DFT results

Within r2SCAN+rVV10, the reaction [C2H2N3]* + Ru(tmm)(CO)3 → [C2H2N3]Ru(tmm)(CO)2* + CO (Ru(tmm)(CO)3 = tricarbonyl(trimethylenemethane)ruthenium) at a full inhibitor layer of 1,2,4-triazole (bound by triazole + OH* → C2H2N3* + H2O; 3.4 per nm²) on amorphous SiO2 with 4.1×10¹⁴ OH/cm² (1.45 nm² surface unit cell) (remark: an unconfirmed saddle; one patch of a glass that a learned potential made; the slab has a lower form) is found to have an interatomic distance between the reacting ruthenium and nitrogen atoms at the transition state of 2.74 Å and an interatomic distance between the reacting ruthenium and carbon atoms at the transition state of 2.58 Å.